r2SCAN+rVV10 gives the polar Pca2₁ phase of Hf0.75Zr0.25O2 with 12.5 cat.% Gd and compensating vacancies on 3.12% of O sites (0 GPa, Hf21Zr7Gd4O62 quasirandom supercell, single configuration) (remark: not checked against measurements) a cell parameter a of 5.263 Å, a b lattice parameter of 5.075 Å and a unit-cell edge c of 5.127 Å. GGA-PBEsol gives one layer of pseudomorphic Ru on Pt(111) (remark: the added element's arrangement is assumed) a mean d-band energy of surface-layer Ru relative to the Fermi energy of -1.43 eV. ωB97M-V//r2SCAN+rVV10 predicts that the reaction Al* + 3 F* + 3 Hacnac(g) → Al vacancy + Al(acnac)3(g) + 3 HF(g) (acnac = 4-iminopent-2-en-2-olate) at a top Al atom (originally bonded to 3 F and 3 O) on fluorinated α-Al2O3(0001), with 10.2 F per nm² (in a rebuilt form of the surface, 1.37 nm² cell) (remark: r2SCAN+rVV10 missed its lab check on which materials etch; the surface has many rebuilt forms, and lower ones may exist) has an energy change of the overall reaction per etched atom of 4.16 eV. RPBE//r2SCAN+rVV10 predicts that the reaction F* + H* → HF(g) (recombinative desorption) at an adatom and the nearest rest atom (Ge-F and Ge-H) on Si(111)-2×2 adatom surface, otherwise clean (lateral cell area of 1.54 nm²) (remark: r2SCAN+rVV10 missed its lab check on barriers) has a ΔE‡ of 1.83 eV and a reverse barrier height with respect to the products in their adsorbed state of 0.53 eV. r2SCAN + a Boltzmann size-effect model predicts that YCoGe2 [#63] ((010) surface orientation, in-plane transport direction orthogonal to [001], no grain boundaries, purely diffuse surface scattering) (remark: not checked against measurements; its bulk resistivity comes from a calculation that missed its lab check) has a thin-film resistivity at 295 K and 5 nm thickness of 23.9 uOhm cm, a thin-film resistivity at 295 K and 10 nm thickness of 20.5 uOhm cm and a thin-film resistivity at 295 K and 20 nm thickness of 18.7 uOhm cm. LAK on r2SCAN geometries predicts that a Ga atom (neighbours O at 1.77, 1.81, 1.86 and 1.90 Å; nearest metal Ga at 2.82 Å; 5.41 Å from the defect) at an O vacancy holding one H (charge 0; as H on metal; the missing O was bonded to 3 Ga; nearest metals Ga at 1.5 Å, Ga at 2.0 Å, Ga at 3.0 Å, Ga at 3.2 Å and Ga at 3.3 Å) in Ga2O3 in the amorphous state (remark: not checked against measurements; a learned potential made the glass; the isotropic part lacks core polarization; this form is never the stable one in HSE06) has a Fermi contact term of the ⁶⁹Ga nucleus of 55.6 MHz, a smallest-magnitude ⁶⁹Ga A-tensor principal value of 53.7 MHz, a ⁶⁹Ga hyperfine tensor eigenvalue of second-largest magnitude of 53.8 MHz and a ⁶⁹Ga hyperfine coupling Azz (largest-magnitude principal value) of 59.3 MHz. r2SCAN ΔSCF on r2SCAN+rVV10 geometries predicts that a Si atom (in SiH3; bonded to 3 H, and to As of the surface) of the adsorbed product of the step SiH3(NiPr2) → SiH3* + NiPr2* on clean (110)-oriented InAs surface (surface coverage 0.64 nm⁻²) (remark: its lab check passed, but had no case like this; the product may have lower forms) has an EB(Si 2p3/2) (adsorbate-free surface E_vac = 0, calibrated to one experimental line) of 105.26 eV. ωB97X-D3(BJ) predicts that the gas-phase protolysis TaH3Cp2 + HBr → TaH2Cp2Br + H2 has a ΔS‡(298 K, 1 bar) relative to separated reactants on the singlet surface of -123.5 J/(mol K) and a zero-point vibrational energy contribution to the enthalpy of activation from separated reactants along the singlet path of 4.3 kJ mol⁻¹. r²SCAN gives a freestanding [100]-oriented nanowire, 0.94 nm in diameter, of OsSi [#221] (16 atoms/cell, cell formula Os8Si8) (remark: magnetic here, unlike the bulk, perhaps spuriously) a mean bond-length relaxation (d_relaxed − d_ideal)/d_ideal from the ideal cut of -1.4 % and a max. NW cross-sectional width (nucleus to nucleus) of 8.4 Å. RPBE on rescaled rev-vdW-DF2 geometries predicts that a layer of atomic O on the W(110) surface (5.3 O atoms/nm²) (remark: the same calculation in rev-vdW-DF2 missed its lab check on pure metals) has an average O adsorption energy referenced to gaseous H2O less H2, negative if exothermic of -1.45 eV. r2SCAN on r2SCAN+rVV10 geometries gives a surface Co atom (bonded to 9 Co, and to N of the adsorbate; 0.2 Å above the adsorbate-free surface's top heavy atom) beside intact adsorbed 1,2,4-triazole on bare Co(0001) (coverage 1.19 per nm²) an initial-state Bader charge of Co (no core hole) of 0.15 e, a Bader atomic charge q(Co) in the core-hole final state, hole charge counted of 0.05 e, a site-resolved Co spin moment in the electronic ground state of 1.76 μB and a m_spin at the Co site (core hole present) of 0.53 μB. GGA-PBEsol predicts that Zn_6 on β-Mo2N-structured tetragonal W2N(001), bare surface (lowest-energy non-flat-lying structure) (remark: the surface is metastable, as it has a lower form) has a shortest Zn-Zn distance in the cluster of 2.50 Å, a minimum distance to surface N atoms of 2.16 Å, a Q_Bader of the cluster of -0.31 e, a Hirshfeld net spin population N↑ − N↓ of the cluster of 0.0 μB and a cluster–support adhesion energy, E_adh (gas-phase cluster fixed in the adsorbed geometry as reference, positive for binding) of 9.70 eV. r²SCAN predicts that calcium-doped wurtzite ZnO (8.33% of cation sites) ((0001) epitaxial film, biaxial strain of 0%, alloy modelled by one Zn44Ca4O48 SQS, spatially uniform P reversal passing through hexagonal BN-like layers) (remark: not checked against measurements) has a ferroelectric switching barrier of 217.6 meV per formula unit, an E_reversed − E_initial (dopants fixed in place) of 0.0 meV per formula unit and a Psp (half the switching charge along c) of 80.3 μC/cm2. DD-r2SCAN gives a Hf–N defect pair (Hf_{Si}–N_{O}) in quartz (SiO2) [#154] (most stable geometry for each charge state) (remark: the pair may not be bound; the supercell may bias an open shell's anisotropy; not checked against measurements) a lowest eigenvalue of the elastic dipole tensor in charge state 0 (positive for lattice expansion) of 0.4 eV, a median of the three elastic dipole tensor eigenvalues for the defect with charge 0 (positive when the crystal tends to expand) of 4.9 eV and a largest principal value of the elastic dipole tensor in charge state 0 (positive for lattice expansion) of 11.8 eV. HSE06-D3(BJ)//r2SCAN+rVV10 gives the etch step (*Si)2(*SiI)SiI + HI(g) → (*Si)2SiI2 + *SiHI (HI breaking the Si-Si dimer bond) on I-terminated Si(100)-(2×1), one I per dimer atom (A = 1.18 nm² per surface cell) (remark: r2SCAN+rVV10 missed its lab check on barriers; a lower path may exist; includes the strain of a crowded layer) a reverse barrier of 0.84 eV. HSE predicts that Be-site W in bromellite (BeO) has a FWHM at room temperature of the luminescence from electron capture by a centre of charge +2 of 0.82 eV. r²SCAN gives Si in place of an interfacial Al atom in the RuAl(110)/Ti(0001) coincidence cell (solute on the most open Al site, 1.26 nm² per solute atom, 10:18 surface-cell match, 5.3° rotation, Ti strain -2.2% and -4.2%) (remark: not checked against measurements; an idealized interface, with no sites tried inside the Ti; a lower structure may exist; a lower, rearranged form isn't counted) a solute binding energy relative to a substitutional site in bulk RuAl, negative if bound of 0.06 eV. r²SCAN predicts that an O atom (bonded to 4 Zn; 3.88 Å from the defect) at an O vacancy (charge +2; the missing O was bonded to 1 In, 1 Ga and 2 Zn; nearest metals Ga at 2.2 Å, Zn at 2.2 Å, Zn at 2.3 Å, In at 2.5 Å and Zn at 2.9 Å) in amorphous In-Ga-Zn oxide (In:Ga:Zn = 1:3:6) (remark: not checked against measurements; a learned potential made the glass; without the cell's charged background, about 0.2 eV higher per unit of positive charge; with the core hole its sign may differ) has an initial-state oxygen 1s core-electron binding energy minus its mean value in the film without defects of 0.21 eV and an initial-state O 1s core-level shift (CLS) from the same atom's binding energy in the pristine structure of -0.32 eV. r2SCAN+rVV10//rev-vdW-DF2 gives SiH3SiH2SiH2 adsorbed on Si-terminated PtSi(011) (axes b < a < c) precovered with 6.3 Cl per nm² (1.58 nm² cell) (remark: the same calculation in rev-vdW-DF2 missed its lab check on clean surfaces) a formation energy referenced to gas-phase SiH4 and H2 of -0.02 eV and a coverage-induced change in adsorption energy from the clean surface (positive if weaker) of 1.17 eV. r²SCAN predicts that vacancy-assisted Hf migration in Ti [#194] (substitutional on the Ti site, paired with V_Ti) (remark: not checked against measurements; a structure wasn't relaxed in its final electronic state) has an activation energy for migration within the (001) plane of 0.51 eV, an upper limit on the migration energy for diffusion in all three dimensions of 0.55 eV, a highest transition-state energy among the impurity hops, referenced to the ground-state impurity–vacancy complex of 0.38 eV and a binding energy of the solute–vacancy pair (positive values mean binding) of 0.10 eV. CCSD(T)//ωB97X-D3(BJ) predicts that gaseous WF5(SH) (name: pentafluoro(sulfanyl)tungsten) (remark: not checked against measurements) has an IE_v of 11.06 eV, a first adiabatic ionization energy of 10.05 eV, an EA_vert of 2.85 eV, an AEA of 3.34 eV and an anion VDE of 3.75 eV. PBEsol on r2SCAN geometries gives Ga migration by the interstitial mechanism in RuSi [Pm-3m] (remark: not checked against measurements; sensitive to the numerical settings) a migration barrier in all three dimensions of 1.15 eV, a formation energy of the highest transition state for Ga migration, referenced to bulk Ga of 7.80 eV and a migration barrier for purely interstitial diffusion, without occupying a host lattice site of 1.27 eV. PBEsol on r2SCAN geometries predicts that vacancy-assisted Ru migration in Ni2Al3 [#164] (substitutional on the Al site, paired with V_Al) (remark: not checked against measurements; activation energies built on it missed their lab check) has an activation energy for migration within the (001) plane of 1.44 eV, an upper limit on the migration energy for diffusion in all three dimensions of 1.57 eV and a highest transition-state energy among the impurity hops, referenced to the ground-state impurity–vacancy complex of 1.44 eV. PBE0-D3(BJ)/SMD//B3LYP-D4 predicts that cleavage of the Si–O bond in Si(OH)3-OH by OH⁻ in aqueous solution (microsolvated by 2 extra waters, 1 mol/L etchant, associative route) (remark: this method missed its lab check) has a ΔG(separated reactants → reactant complex) at 25 °C of -18.1 kJ mol⁻¹, a Gibbs energy of activation Δ‡G for TS1 measured from the isolated reactants (formation of the Si-O bond, 25 °C) of 31.6 kJ mol⁻¹, a ΔG of the adduct intermediate with respect to the separate reactants at 25 °C of 8.1 kJ mol⁻¹, a G_rel(TS2) at 25 °C (Si–O bond rupture, isolated reactants = 0) of 32.7 kJ mol⁻¹ and a G(product complex) − G(separated reactants) at 25 °C of -23.8 kJ mol⁻¹.